Computed values

Compound; Symmetry; Case; Theory; Remark; Result
zinc-blende indium(III) phosphide; -; H_i-Sn_In, charge state 0, C_3v symmetry; PBEsol at r²SCAN's lattice; -; bond length r(H–P) at the defect centre (64-site cell, one-point Brillouin-zone sampling) 1.467 Å
O/Al(100) (single adatom); -; -; RPBE; "not checked against measurements; the adatom is metastable, as it's lower once it enters or rearranges the surface; the adatom is partly embedded, or the surface buckles under it"; energy of adsorption from the free atom (negative for stable adsorption) -6.455 eV
wurtzite GaN; P63mc; Cd on Ga's site next to F on N's site, charge 0, spin 1/2, about C1 symmetry, nucleus: F with 2 Ga at 1.96 Å and 1 Cd at 2.36 Å, part of the defect, 2.48 Å from the atom with the most spin; DD-PBE0 on HSE06 geometries; this charge is never the stable one; "a_iso(¹⁹F) 1544 MHz; anisotropic ¹⁹F hyperfine constant b (A∥ = a + 2b) 85.8 MHz; ∫(ρ↑ − ρ↓) dV over the atom's Voronoi cell 0.123 electrons"
CCCHCCF adsorbed on Al/Cu-terminated θ-CuAl2(101); -; -; optB88-vdW//rev-vdW-DF2; the same calculation in rev-vdW-DF2 missed its lab check; formation energy relative to CH4(g), HF(g) and H2(g) 8.50 eV
Al4Sb3As; P-43m; C on Al's site, an ordered alloy; r²SCAN+rVV10; -; "d_min(C–As), q = 0 2.26 Å; C off-site displacement, q = 0 0.06 Å; d_min(C–Sb), q = -1 2.29 Å; C off-site displacement, q = -1 0.17 Å"
amorphous In-Zn oxide (In:Zn = 1:2); -; "O atom (bonded to 1 In and 4 Zn; 2.72 Å from the defect) at an O vacancy (charge 0; the missing O was bonded to 3 Zn; nearest metals Zn at 1.5 Å, Zn at 1.7 Å, Zn at 1.7 Å, Zn at 2.9 Å and Zn at 3.2 Å)"; r2SCAN; "such values missed their lab check; a learned potential made the glass"; "oxygen-17 quadrupolar coupling C_Q -1.04 MHz; η (EFG) 0.77"
amorphous In-Ga oxide (In:Ga = 3:1); -; mean spectrum of 8 random O atoms, defect-free, quenched sample 5, 1 eV broadening, energy scale calibrated to ZnO's measured peak; LAK with a full core hole on r²SCAN geometries; "not checked against measurements; a learned potential made the glass"; "σ_peak (O K-edge absorption, 1st of 2 peaks) 1.00 Mb; O K-edge absorption cross section at the 2nd of 2 peaks 0.69 Mb"
gas-phase addition MoO2(acac)2 + BH3 → MoH(O)(BH2O)(acac)2; -; acac: acetylacetonate; ωB97X-D3(BJ); -; "entropy of the singlet transition state for step 2 of 2 relative to the separated reactants at 298 K and 1 bar -148.8 J/(mol K); change in zero-point energy from the free reactants to the transition state of step 2 of 2 on the singlet surface 10.7 kJ/mol"
beta-gallium(III) oxide; -; Ti_Ga-F_O, charge +1, spin 1/2, on the O site with 3 Ga at a mean 1.91 Å and the Ga site with 6 O at a mean 2.00 Å, about C1 symmetry, nucleus: Ti with 5 O at 1.95 to 2.14 Å and 1 F at 2.14 Å, part of the defect and with the most spin; PBEsol on HSE06 geometries; -; ∫(ρ↑ − ρ↓) dV over the atom's Voronoi cell 0.771 electrons
hydroxylated anatase TiO2(001), with 4.7 terminal OH per nm²; -; "C atom (bonded to 3 H and N; one of 8 alike) of intact adsorbed Hf(NMe2)4, coverage 0.78 per nm²"; PBEsol ΔSCF on r²SCAN+rVV10 geometries; "not checked against measurements; the real surface's full reconstruction is left out; at best metastable, as a reacted form is lower"; core-level shift of C 1s, referenced to C bonded to 3 H and N in isolated Hf(NMe2)4, mean of 8 such atoms -0.10 eV
OH⁻-induced splitting of AlCl2(H2O)-PH2 (AlP model cluster) at its Al–P bond under aqueous conditions; -; hydrolysis, alternative to the lowest path located, +3 explicit H2O, 1 M etchant; LC-ωPBE-D3(BJ)/SMD//B3LYP-D4; "this method missed its lab check; the metal has fewer neighbors than in many solids, so may react far more easily than its film; the metal may hold too few waters; ωB97M-V's barriers on metals are below measured ones"; Gibbs free energy barrier at 25 °C (largest rise from the reactants or any preceding minimum) 57.7 kJ/mol
Ru(CO)2/RuAl(110) with mixed Al/Ru termination; -; -; optB88-vdW//rev-vdW-DF2; the same calculation in rev-vdW-DF2 missed its lab check; formation energy relative to Ru(s), CH4(g), H2O(g) and H2(g) 2.55 eV
otherwise H-terminated Si(001)-(2×1); -; reaction SiH2I2(g) → SiH2I* + I* (dissociative adsorption) at neighbouring atoms of two dimers in one row (bare Si and bare Si), slab model with a 2.36 nm² lateral cell; rev-vdW-DF2//r²SCAN+rVV10; "r2SCAN+rVV10 missed its lab check on barriers; a barrierless path may exist"; "forward reaction barrier from the adsorbed state 0.02 eV; ΔE‡ measured from the infinitely separated reactants -0.70 eV; ΔE‡_rev 2.13 eV; overall kinetic barrier (largest cumulative energy climb between any state and a later one) 0.02 eV"
TiSi; Pnma; Cd migration by the vacancy mechanism, on Si's site, paired with a vacancy of Si, axes b < c < a; r2SCAN; not checked against measurements; solute–vacancy binding energy (positive = attractive) 0.13 eV
4H-SiC; P63mc; Ti on Si's site next to interstitial N, 4H polytype, charge 0, spin 1/2, on the quasi-cubic site of Si, about Cs symmetry, nucleus: Si with 4 C at 1.85 to 1.90 Å, 4.14 Å from the atom with the most spin, mean of 2 alike; HSE06; the isotropic part lacks core polarization; "Fermi-contact hyperfine coupling a for silicon-29 -9.20 MHz; b(²⁹Si) (A∥ = a + 2b) -1.52 MHz"
bulk CdF2; Fm-3m; etch reaction CdF2(s) + H(Me2amd)(g) → CdF(Me2amd)(g) + HF(g) (Me2amd = N,N'-dimethylacetamidinate); HSE06-D3(BJ)//r²SCAN+rVV10; only r2SCAN+rVV10 has a lab check's verdict; overall energy of reaction per atom etched 2.76 eV